DFT results

## Sc$_{2}$TiVO$_{6}$ (R3, No. 146), Hf dopant on a Sc site (site 2 of 2), 25% Hf-doped
DFT-r2SCAN results
remark: not the ground state; doubtful: the run may have ended in a false, metastable or unconverged electronic or spin state
net μ$_{spin}$ per cell: 7 μ_B

## double perovskite Sr$_{2}$CoNbO$_{6}$ (Fm-3m, No. 225), Hf dopant on a Nb site, substituted fraction x = 1/4
DD-PBE0 results
remark: doubtful: the run may have ended in a false, metastable or unconverged electronic or spin state
net μ$_{spin}$ per cell: 1 μ_B
largest local magnetic moment (spin contribution): 0.112 μ_B

## CuP$_{2}$O$_{4}$H$_{4}$ (P2$_{1}$/c, No. 14), Si dopant on a P site, 12.5% Si-doped
PBEsol+D3(BJ)+U results
net μ$_{spin}$ per cell: 3 μ_B
largest local magnetic moment (spin contribution): 0.748 μ_B

## CuCNS (P6$_{3}$mc, No. 186), Se dopant on a N site, substituted fraction x = 1/8
optB88-vdW results
net μ$_{spin}$ per cell: 1 μ_B
largest local magnetic moment (spin contribution): 0.411 μ_B

## TlCuMnSe2 (I-4m2), neutral Mn-on-Cu antisite, 25-atom cell
r²SCAN+rVV10 results
remark: not the ground state
net μ$_{spin}$ per cell: 29 μ_B
largest local magnetic moment (spin contribution): 4.307 μ_B

## MgBeZn$_{2}$O$_{4}$ (I-42m, No. 121), neutral vacancy on the Zn sublattice, 40-atom supercell
PBEsol+SOC results
net μ$_{spin}$ per cell: 1.999 μ_B
largest local magnetic moment (spin contribution): 0.267 μ_B
max. abs. orbital moment on a single atom: 0.002 μ_B

## TiSn$_{3}$S$_{6}$Se$_{2}$ (P3m1, No. 156), In dopant on a Sn site (site 3 of 3), substituted fraction x = 1/12
rVV10 results
remark: doubtful: the moment doesn't fit the electron count, so bands are partly filled on this k-mesh
net μ$_{spin}$ per cell: 0.778 μ_B
largest local magnetic moment (spin contribution): 0.172 μ_B

## FeV2O4 (Fd-3m), Mn substituting for V, 1 in 8
DFT-HSE06 results
net μ$_{spin}$ per cell: 2 μ_B

## AgC4N3 (Ima2), Pt substituting for Ag, 1 in 6
OFR2 results
net μ$_{spin}$ per cell: 1 μ_B
largest local magnetic moment (spin contribution): 0.497 μ_B

## VW$_{3}$Se$_{8}$ (Pmm2, No. 25), neutral vacancy on the W sublattice (site 3 of 3), 24-atom supercell
N12-SX results
remark: doubtful
net μ$_{spin}$ per cell: 2.647 μ_B

## MgHg$_{3}$Zn$_{2}$S$_{6}$ (Cm, No. 8), As dopant on a S site (next to 2 Hg and 2 Zn), substituted fraction x = 1/18
DFT-PBEsol results
remark: doubtful
net μ$_{spin}$ per cell: 0.249 μ_B
largest local magnetic moment (spin contribution): 0.042 μ_B

## Ga$_{5}$AlN$_{5}$As (P3, No. 143), neutral vacancy on the Ga sublattice (site 3 of 3), 36-atom supercell
r²SCAN+rVV10 results
net μ$_{spin}$ per cell: 3 μ_B
largest local magnetic moment (spin contribution): 0.478 μ_B